Computed values

V_O near the a-HfO$_2$/a-InGa$_3$Zn$_2$O$_8$ interface, distance to interface 1 = 0.7 Å, in a-InGa$_3$Zn$_2$O$_8$, nearest neighbors 1 × Ga, 1 × Hf, 1 × Zn; HISS (remark: one site in one model; shallow levels aren't counted; a nearby site is lower; a lower state of another sort isn't counted; a lower structure may be missing); stable charge with the Fermi level at the VBM of amorphous InGa3Zn2O8 2 e; stable charge with the Fermi level at the CBM of amorphous InGa3Zn2O8 0.00 e
W on Ga's site with added H near the interface of amorphous Al2O3 on amorphous InGa3Zn2O8, 6.3 Å into the amorphous InGa3Zn2O8 from interface 1; HSE06 (remark: one site in one model; shallow levels aren't counted; includes a wider rearrangement of the stack); stable charge with the Fermi level at the VBM of amorphous InGa3Zn2O8 4 e; stable charge with the Fermi level at the CBM of amorphous InGa3Zn2O8 3 e